DFT results

According to MACE-MPA-0 (machine-learned potential), LaCuOTe (P4/nmm) has a volume of 20 Å³/atom.
At the PET-MAD-S 1.6 (machine-learned potential) level, Ra2LaSbO6 (R-3) (under uniaxial strain of -0.75% in the [11-20] direction) shows a volume of 17 Å³/atom.